Computed values

compound  symmetry  case  theory  remark  result
Ga4AlBAs4Sb2  Cm  -  r2SCAN  -  mean electron mass 0.07 m_e
AgSnTlS3  Cmcm  -0.8% biaxial strain in the (001) plane  r2SCAN  doubtful  extinction coefficient at 589 nm 0.650
Mg2La2Pt3  R-3m  -  PET-OMat-S (machine-learned potential)  without LO-TO splitting  top optical phonon 274 cm-1
Zr3WSe6  R-3  -  N12  -  volume 21 Å³/atom
Ti2MoGe2Si4  C222  -  PBEsol  -  density of states within about 0.2 eV of the Fermi level 0.301 states/eV per atom
CrIn  P4/nmm  -  HSE06  not the ground state; doubtful  density of states within about 0.2 eV of the Fermi level 0.693 states/eV per atom; mean Fermi velocity 4.691 10⁵ m/s; elastic constant C11 206.8 GPa; elastic constant C12 68.90 GPa; elastic constant C13 43.10 GPa; elastic constant C33 89.88 GPa
Cs4IrS4  C2/m  +3% uniaxial strain along [100]  PBEsol  not the ground state  volume 34 Å³/atom
C4Te6  P2_1/c  -  rVV10  -  volume 28 Å³/atom
VZrS2Se2  C2/m  -  rev-vdW-DF2  -  volume 21 Å³/atom
CsInMo2O8  P-3m1  -  PBEsol  -  energy of formation -2.0 eV/atom
Ba2GdSbO6  Fm-3m  -  PBEsol+SOC  -  largest spin moment on one atom 6.716 μB; largest orbital moment on one atom, in size 0.016 μB
Pt2NiCu2Al5  Cm  -  MACE-MPA-0 (machine-learned potential)  -  shear modulus (Hill average) 64.01 GPa; Young's modulus (Hill average) 165.8 GPa; Poisson's ratio (Hill average) 0.295; longitudinal speed of sound in a polycrystal 5.232 km/s; transverse speed of sound in a polycrystal 2.820 km/s; elastic Debye temperature 382.9 K
Fe2S2ClI  Pmm2  -  rev-vdW-DF2  -  volume 20 Å³/atom
TiMo2  Fd-3m  -  EAM (force field)  -  shear modulus (Hill average) 69.69 GPa; Young's modulus (Hill average) 182.8 GPa; elastic constant C11 251.5 GPa; elastic constant C12 116.3 GPa; elastic constant C44 71.13 GPa; Poisson's ratio (Hill average) 0.311
NaTaO2  R3m  -  PBEsol  -  elastic constant C33 279.1 GPa; elastic constant C44 59.85 GPa; Poisson's ratio (Hill average) 0.239; longitudinal speed of sound in a polycrystal 5.771 km/s; transverse speed of sound in a polycrystal 3.379 km/s; elastic Debye temperature 502.7 K
NiGe2  Cmce  -1% biaxial strain in the (010) plane  r2SCAN  doubtful  energy relative to the unstrained cell 2.284 meV/atom
CoIr2Pd3  R32  on the lattice of CoNi2Pd3  PBEsol  -  computed band gap 0.0 eV
Cu3In2  Cmce  -  r2SCAN  -  energy of formation 0.0 eV/atom
Hg2Mg3S4Se  I-4m2  -  HSE06  -  computed band gap 2.4 eV
AlFeO3  R-3c  -  PET-OMat-S (machine-learned potential)  without LO-TO splitting  top optical phonon 806 cm-1
BaSrMgGa2P4  Cm  -  HSE06  -  computed band gap 0.9 eV
Zr2SnS2Se4  P3m1  -  MS-PBEl  -  mean electron mass 0.48 m_e
MoCl3  Pm-3m  at 1.5 GPa  MS-PBEl  -  computed band gap 0.0 eV
Sn5Ge3O8  I4mm  -  revPBE0  -  computed smallest direct gap 1.766 eV; median energy of the optical transitions 5.979 eV